{"formula": "tetragonal ordered AlAs0.5Sb0.5", "sg": "P-4m2", "xc": "PET-OMat-S (machine-learned potential)", "cell volume per atom [Å³/atom]": 27}
{"formula": "orthorhombic Sr2CdWO6", "sg": "Imm2", "xc": "DFT (LDA)", "remark": "doubtful: it includes the strain energy of another functional's geometry", "energy difference ΔE with respect to the I4/m phase [meV atom⁻¹]": 64.52}
{"formula": "Al2TaSbO8", "sg": "P2", "xc": "DFT-r2SCAN", "density [g cm⁻³]": 6.705, "average distance from each atom to its closest neighbor [angstrom]": 1.897, "cell length a [angstrom]": 4.519, "unit-cell edge length b [angstrom]": 5.436, "length of lattice vector c [angstrom]": 4.887, "conventional unit cell angle β [deg]": 91.50}
{"formula": "zinc-blende indium arsenide", "sg": "F-43m", "expt.": "band gap 0.36 eV (cubic, 300 K)", "xc": "DFT-HSE06", "calculated electronic band gap [eV]": 0.4}